Calculated properties

crystal  case  theory  remark  thermodynamic energy threshold E$_{thr}$ at 0 K [eV]
gas-phase dissociative ionization e⁻ + Mo(CO)3(CNMe) → Mo(CO)3⁺ + CNMe + 2 e⁻  CNMe: methyl isocyanide  PBE0-D3(BJ)//ωB97X-D3(BJ)  not checked against measurements  9.94
the gas-phase dissociative electron attachment e⁻ + CrI2 → CrI⁻ + I  -  CCSD(T)//ωB97X-D3(BJ)  not checked against measurements; a ground state's spin is unsure  1.13
gas-phase dissociative electron attachment e⁻ + Ti(OMe)3(SMe) → Ti(OMe)3 + SMe⁻  -  PBE0-D3(BJ)//ωB97X-D3(BJ)  not checked against measurements  1.13
gas-phase dissociative ionization e⁻ + AlH2(tBu) → AlH(tBu)⁺ + H + 2 e⁻  -  PBE0-D3(BJ)//ωB97X-D3(BJ)  not checked against measurements  9.79